otherwise hydrogen-covered silicon (110) face, band of the bend of SiH bonded to two Cl and Si (the higher in wavenumber of 2 such; one mode per cell) at the reacting site after the step SiH2Cl2(g) → SiHCl2* + H* (at two bonded surface atoms (bare Si and bare Si)), 1.3 nm² cell; rev-vdW-DF2 (remark: the product may have lower forms); harmonic vibrational frequency 756 cm⁻¹